{"compound": "Co6N", "space_group": "P-31m", "method": "HSE", "calculated band gap [eV]": 0.00}
{"compound": "rock-salt TiN", "space_group": "Fm-3m", "system": "+2.4% biaxial strain in the (111) plane", "experiment": "unstrained TiN (rock-salt (B1), Fm-3m): band gap = 0 eV (a metal, no gap)", "method": "HISS", "calculated band gap [eV]": 0.00}